Q: What does DFT (r2SCAN) give for Pt2Sr2Si [C2/c]?
A: The states at the Fermi level per eV per atom of its element (Sr 4d) is 0.34, the states at the Fermi level per eV per atom of its element (Pt 5d) is 0.19 and the states at the Fermi level per eV per atom of its element (Si 3p) is 0.54.

Q: What does DFT (r2SCAN) give for GaNiV4 [Cmmm]?
A: The states at the Fermi level per eV per atom of its element (V 3d) is 0.66, the states at the Fermi level per eV per atom of its element (Ni 3d) is 0.39, the states at the Fermi level per eV per atom of its element (Ga 4s) is 0.035 and the states at the Fermi level per eV per atom of its element (Ga 4p) is 0.20.

Q: What does DFT (r2SCAN) give for HfZr3Cu2 [P4mm]?
A: The states at the Fermi level per eV per atom of its element (Hf 5d) is 0.41, the states at the Fermi level per eV per atom of its element (Zr 4d) is 0.50 and the states at the Fermi level per eV per atom of its element (Cu 3d) is 0.071.

Q: What does DFT (r2SCAN) give for Ir2NiV3 [Cmmm]?
A: The states at the Fermi level per eV per atom of its element (V 3d) is 1.15, the states at the Fermi level per eV per atom of its element (Ni 3d) is 0.41 and the states at the Fermi level per eV per atom of its element (Ir 5d) is 0.35.

Q: What does DFT (r2SCAN) give for MoWLaSi2C [Pmmm]?
A: The states at the Fermi level per eV per atom of its element (La 5d) is 0.28, the states at the Fermi level per eV per atom of its element (La 4f) is 0.11, the states at the Fermi level per eV per atom of its element (W 5d) is 0.64, the states at the Fermi level per eV per atom of its element (Mo 4d) is 0.72, the states at the Fermi level per eV per atom of its element (Si 3p) is 0.18 and the states at the Fermi level per eV per atom of its element (C 2p) is 0.16.

Q: What does DFT (r2SCAN) give for CeCu5Sn [Pnma]?
A: The states at the Fermi level per eV per atom of its element (Ce 5d) is 0.52, the states at the Fermi level per eV per atom of its element (Ce 4f) is 1.15, the states at the Fermi level per eV per atom of its element (Cu 3d) is 0.063, the states at the Fermi level per eV per atom of its element (Sn 5s) is 0.019 and the states at the Fermi level per eV per atom of its element (Sn 5p) is 0.23.

Q: What does DFT (r2SCAN) give for IrMg2Si2 [P4/mbm]?
A: The states at the Fermi level per eV per atom of its element (Ir 5d) is 0.22 and the states at the Fermi level per eV per atom of its element (Si 3p) is 0.14.

Q: What does DFT (r2SCAN) give for Sc4Co3Pd [P4/mmm]?
A: The states at the Fermi level per eV per atom of its element (Sc 3d) is 0.33, the states at the Fermi level per eV per atom of its element (Co 3d) is 0.14 and the states at the Fermi level per eV per atom of its element (Pd 4d) is 0.069.